Calculated properties

Within HISS, La2MgZnN (lanthanum magnesium zinc nitride) (No. 123) (at 3 GPa) is found to have a calculated band gap of 0.0 eV.